DFT-PBEsol run on TaVN2 [P-6m2] (remark: without LO-TO splitting) finished: highest phonon wavenumber at q = 0 (without LO–TO splitting) = 684 cm-1